DFT results

Formula; Space group; Case; Method; Remark; Result
Sr3Ge2O7; I4/mmm, #139; +3% uniaxial strain along [110]; TASK; -; calculated Eg^dir 3.450 eV
AlYBaO4; Imma, #74; -; GGA-PBEsol; -; direction-averaged hole mass mh (harmonic mean) 1.226 m_0
MnCdS2; Cm, #8; +0.5% biaxial strain in the (100) plane; SCAN; -; me* 0.26 m_0
CoMn2Ge; P4/mmm, #123; -1.5% biaxial strain in the (001) plane; GGA-PBEsol; -; volume 11.4 Å³/atom
B2 TiNi; -; at 16 GPa; vdW-DF-cx; -; "electronic density of states near the Fermi level (within about 0.2 eV) 1.299 states/eV per atom; mean carrier speed at the Fermi energy 3.660 10⁵ m/s"
Ti5Pt3Ni2Ge5; C2; at 5 GPa; GW (G₀W₀@r2SCAN); -; calculated Eg^dir 1.265 eV
CO2; P42/mnm; -; LAK; -; median optical excitation energy 10.06 eV
TaLaN2O; P3221, #154; -; r²SCAN; -; "strong-absorption onset (α = 10 μm⁻¹) 2.217 eV; 589 nm reflectivity 30.70 %; n at 589 nm 3.442; k (589 nm) 0.369; n at 193 nm 2.185; k (193 nm) 1.414"
Cu2Sc2GeSiSb2; P-4m2, #115; -; PET-OMat-S (machine-learned potential); -; volume 18.6 Å³/atom
AgSn2Sb; R-3m; P2/m order with 50% unlike pairs; GGA-PBEsol; doubtful; "electronic density of states near the Fermi level (within about 0.4 eV) 0.450 states/eV per atom; ΔE relative to the R-3m configuration -0.002 meV per atom"
Co2MoTi3; P-3m1, #164; -; PET-OMat-S (machine-learned potential); -; volume 13.9 Å³/atom
IrBaSiO6; P312, #149; -; HSE; -; max. atomic spin moment ms 1.582 μ_B
NiPtRhOs; Pmmm, #47; on the lattice of FeRhPtNi; OFR2; -; "electronic density of states near the Fermi level (within about 0.2 eV) 1.406 states/eV per atom; mean carrier speed at the Fermi energy 3.137 10⁵ m/s; max. atomic spin moment ms 0.001 μ_B"
KCa2BiO5; Immm; -; AM05; -; calculated bandgap 1.51 eV
Al5AsSb4; I-4, #82; -; GGA-PBEsol; doubtful; me* 0.34 m_0
sodium orthophosphate; I-42m, #121; -; r²SCAN; doubtful; direction-averaged hole mass mh (harmonic mean) 7.671 m_0